Calculated properties

Formula  System  Method  Remark  Segregation energy from a substitutional site in bulk Cu (negative if bound) (most stable site) [eV]
S at the Σ13 (320)[001] symmetric tilt grain boundary in fcc Cu  areal solute density 1/0.69 nm⁻²  RPBE  the same calculation in r2SCAN missed its lab check  -0.74